First-principles data

Sr3CaRh2Ag2N2 (space group Fmmm) by PBEsol => volume per atom 20.8 A^3/atom
Hf2Ta4SiGe3 (space group Amm2, No. 38) by PET-MAD-S 1.6 (machine-learned potential) => bulk modulus K 160 GPa